| crystal | case | functional | remark | mean length of the stretching bonds [Å] |
|---|---|---|---|---|
| clean GaN(10-10) | band of the antisymmetric C-H stretch of CH3 bonded to N (the 2nd highest in wavenumber of 3 such; 12 modes per cell) at the reacting site after the step Hf(NMe2)4 → Hf(NMe2)3* + NMe2*, supercell cross-section 1.0 nm² | PBEsol | the product may have lower forms | 1.109 |
| NH2/NH-terminated amorphous Si3N4 (4.3 NH2/nm², 4.3 NH/nm²) | band of the Si-N stretch of NH bonded to Hf and Si (mixed with the bend of NH bonded to Hf and Si; one mode per cell) at the reacting site after the step N-H* + HfCl4 → N-HfCl3* + HCl, supercell cross-section 1.2 nm² | PBEsol | one small patch, and a learned potential made the glass; the product may have lower forms | 1.713 |
| Q³ α-cristobalite SiO2(101) surface (4.9 SiOH nm⁻²) | band of the O-H stretch of weakly hydrogen-bonded OH bonded to Si (the lower in wavenumber of 2 such; 3 modes per cell) at the reacting site before the step O-H* + Hf(OiPr)4 → O-Hf(OiPr)3* + iPrOH, supercell cross-section 1.6 nm² | rev-vdW-DF2 | - | 0.981 |
| bare Mo(110) | band of the antisymmetric C-H stretch of CH3 bonded to three Mo (the lower in wavenumber of 2 such; one mode per cell) at the reacting site before the step Me* + H* → CH4 (earlier: CH4 dissociates at a bond to H), 1.1 nm² cell | PBEsol | - | 1.136 |
| H/Si(100)-(2×1) at 1 ML coverage (one H on each dimerized Si) | band of the antisymmetric C-H stretch of CH3 bonded to C (12 modes per cell) at the reacting site after the step Si-H* + Mo(NtBu)2(NMe2)2 → Si-Mo(NtBu)2(NMe2)* + HNMe2, supercell cross-section 1.2 nm² | PBEsol | the product may have lower forms | 1.103 |
| hydroxylated α-Al2O3(0001) (15.3 bridging OH/nm²) | band of the O-H stretch of hydrogen-bonded OH bonded to two Al (the higher in wavenumber of 2 such; one mode per cell) at the reacting site after the step O-H* + SiPh(OMe)3 → O-SiPh(OMe)2* + MeOH, supercell cross-section 1.4 nm² | rev-vdW-DF2 | the product may have lower forms | 0.973 |
| hydroxylated monoclinic HfO2(-111), with 2.3 terminal OH and 2.3 bridging OH per nm² | band of the symmetric C-H stretch of CH2 bonded to C and Ga (one mode per cell) at the reacting site after the step O-H* + GaEt3 → O-GaEt2* + C2H6, 1.3 nm² cell | PBEsol | the product may have lower forms | 1.106 |
| clean W(110) surface | band of the C-H stretch of CH bonded to two C and W (mixed with the C-H stretch of CH bonded to two C and two W; the 3rd highest in wavenumber of 3 such; one mode per cell) at the reacting site after the step aniline → NHPh* + H* (aniline dissociates at a bond to H), supercell cross-section 1.1 nm² | PBEsol | the product may have lower forms | 1.108 |